When Hg$_{4}$TeI$_{2}$ (C2, no. 5) is calculated with rev-vdW-DF2, the density is 8.35 g/cm³.

When ScAlN2 (P3m1) is calculated with r2SCAN+rVV10, the density is 3.70 g/cm³, the energy above competing phases is 220 meV/atom and the cohesive energy is 6.14 eV/atom.

When BaLa$_{2}$PdO$_{5}$ (P4/mbm, no. 127) is calculated with DFT-PBE, the density is 6.98 g/cm³, the energy above competing phases is -7 meV/atom and the cohesive energy is 5.93 eV/atom.

We ran DFT-r2SCAN on Lu4Hf4Ni2Al9 (P-6m2) and found that its density is 8.54 g/cm³, its energy above competing phases is 33 meV/atom, its cohesive energy is 4.95 eV/atom and its states at Fermi level is 0.70 per eV per atom.